Computed values

HSE gives B on Ga's site in wurtzite GaN in P63mc (charge +1, spin 1/2, about C3v symmetry, nucleus: Ga with 4 N at 1.95 Å, 4.35 Å from the atom with the most spin, mean of 6 alike) (remark: the isotropic part lacks core polarization) a ⁶⁹Ga isotropic hyperfine coupling of -5.71 MHz and a ⁶⁹Ga anisotropic hyperfine parameter b (A∥ = a + 2b) of 0.79 MHz.
HSE gives a Ga vacancy defect (Vac_Ga) in gallium phosphide (charge 0, spin 3/2, about Td symmetry, nucleus: Ga with 4 P at 2.36 Å, 4.58 Å from the atom with the most spin, mean of 12 alike) (remark: the isotropic part lacks core polarization) a ⁶⁹Ga isotropic hyperfine coupling of -3.31 MHz and a ⁶⁹Ga anisotropic hyperfine parameter b (A∥ = a + 2b) of -0.10 MHz.
r²SCAN on HSE06 geometries predicts that a N–vacancy defect pair (N_O–Vac_O) in beta-gallium oxide in C2/m, #12 (charge +2, spin 1/2, on the O site with 4 Ga at a mean 2.01 Å and the O site with 3 Ga at a mean 1.87 Å, about C1 symmetry, nucleus: Ga with 4 O at 1.83 to 1.87 Å, 3.33 Å from the atom with the most spin) (remark: the isotropic part lacks core polarization; in a test radical the isotropic part was over 25% off the all-electron value) has a ⁶⁹Ga isotropic hyperfine coupling of -8.87 MHz and a ⁶⁹Ga anisotropic hyperfine parameter b (A∥ = a + 2b) of 0.46 MHz.
DD-PBE0 on HSE06 geometries gives Ir incorporated on the Ga sublattice (Ir_Ga) in IGZO in P2/m, #10 (Ga and Zn ordered in rows, charge +1, spin 1/2, about Cs symmetry, nucleus: Ga with 5 O at 1.85 to 2.20 Å, 3.43 Å from the atom with the most spin, mean of 2 alike) (remark: the isotropic part lacks core polarization) a ⁶⁹Ga isotropic hyperfine coupling of 93.5 MHz and a ⁶⁹Ga anisotropic hyperfine parameter b (A∥ = a + 2b) of 6.13 MHz.